DFT results

Calculations on the band of the N-H stretch of weakly hydrogen-bonded NH bonded to two Si (2 modes per cell) at the reacting site before the step Mo(CO)6 → Mo(CO)5* + CO on NH₂/NH-terminated β-Si₃N₄(0001) (6.0 NH₂ nm⁻², 6.0 NH nm⁻²) (slab model with a cell area of 1.5 nm²) with r²SCAN+rVV10 (remark: such values missed their lab check in r2SCAN+rVV10; rough for a hydrogen-bonded group) yield a Morse estimate of the anharmonic vibrational wave number of 3222 cm-1.